Computed values

β-Si3N4(0001) with 6.0 NH2 and 6.0 NH per nm², etch step (*N)2SiF2 + CHF3(g) → (*N)SiF3 + *N(CHF2) (CHF3 breaking the Si-N back bond; once the site has reacted with 1 HF; the site also has a dative bond to *NH2), 1.50 nm² cell by r2SCAN+rVV10 (remark: charges from the smooth valence density) -> total Bader charge of the atoms that came from the gas (at the transition state) -0.36 e, total Bader charge of the atoms that came from the gas (with the products adsorbed) -0.62 e
F/H-terminated GaN(101̄0) (one F per surface Ga, one H per surface N), etch step *GaF + *NH + HF(g) → *GaF-F + *NH-H (HF splitting its H-F bond over GaF and NH), A_cell = 0.99 nm² by r2SCAN+rVV10 (remark: charges from the smooth valence density) -> total Bader charge of the atoms that came from the gas (at the transition state) -0.13 e, total Bader charge of the atoms that came from the gas (with the products adsorbed) -0.20 e
rutile-structured SnO₂ (110) surface without adsorbates, etch step PF3(g) → F (on 1 Sn) + PF2 (on 1 O and 1 Sn) (PF3 breaking its P-F bond), A_cell = 1.29 nm² by r2SCAN+rVV10 (remark: sensitive to the slab's thickness; charges from the smooth valence density) -> total Bader charge of the atoms that came from the gas (at the transition state) 0.01 e, total Bader charge of the atoms that came from the gas (with the products adsorbed) 0.03 e
bare α-Al2O3(0001), reaction AlMe2(OiPr) → AlMe(OiPr)* + Me* (dissociative adsorption), A_cell = 1.37 nm² by r2SCAN+rVV10 (remark: charges from the smooth valence density) -> total Bader charge of the atoms that came from the gas (with the products adsorbed) 0.09 e